Task: estimate the DFT (r2SCAN) result for ZrAsS in P4/nmm.
Answer: atomic volume 18.4 Å^3/atom

Q: What does DFT (r2SCAN) give for CuNi3O4 in Pm-3m?
A: The bulk modulus B is 216 GPa.

Q: What does PBEsol+U+V give for FeH2B2O5 in Cm?
A: The d-state share of the valence band edge calculated with PBEsol+U+V is 27 %, the average Hubbard interaction ⟨U⟩ by the linear-response (LR) method is 7.08 eV and the average intersite interaction V with the ligands from linear-response theory is 0.85 eV.

Task: estimate the DFT (r2SCAN) result for Y3Zr7Si8 in P1.
Answer: atomic volume 19.8 Å^3/atom

Q: What does DFT (r2SCAN) give for LiSrPdH3 in P63/mmc?
A: The magnetic moment per atom is 0.00 Bohr magnetons per atom.

Task: estimate the DFT-PBE result for KCdSb in P6_3/mmc.
Answer: magnetic moment per atom 0.00 Bohr magnetons per atom

Task: estimate the r2SCANh result for BPS3 in R3.
Answer: formation energy per atom -0.31 eV per atom

Q: What does DFT (r2SCAN) give for CsRuSe2 in C2/m?
A: The atomic volume is 32.2 Å^3/atom.